First-principles data

self-trapped holes (a peroxide at charge +2) in amorphous InGaZnO4 of low density (5.53 g/cm³), Fermi level at the conduction band minimum, against the perfect film by HISS (remark: a learned potential made the glass; not checked against measurements, and a related check on crystals missed) => standard deviation of formation energies over sites, Fermi level at the valence band edge, charge state +2 0.47 eV